Simulation summary

crystal  system  method  remark  reaction energy per molecule relative to the uncoated surface and gas-phase molecules (negative = favorable) [eV]
clean Pt(111)  ordered monolayer of the phosphonic acid C11H23O3P (R-PO(OH)2 → RPO3H* + ½ H2, R = undec-10-enyl), Γ = 4.28 molecules nm⁻², 2/cell  optB88-vdW on rev-vdW-DF2 geometries  not checked against measurements  -2.04